Simulation summary

compound, symmetry, theory, computed energy gap [eV]
orthorhombic RbNb3O8, Pmmn, r2SCAN meta-GGA, 3.09
orthorhombic RbPuRuO6, Imma, r2SCAN meta-GGA, 0.07
rhombohedral K4ZnAs2, R-3m, HSE06 hybrid DFT, 1.43
Y2Au2Pb, P42/mnm, r2SCAN meta-GGA, 0.00
tetragonal Fe2CoNiN, P4/mmm, HSE06 hybrid DFT, 0.00
triclinic C13H11ClF2N2O3, P-1, HSE06 hybrid DFT, 3.57
orthorhombic Mg2CoRuP2, Ibam, HSE06 hybrid DFT, 0.00
orthorhombic RbCu2CrS4, Ama2, HSE06 hybrid DFT, 0.00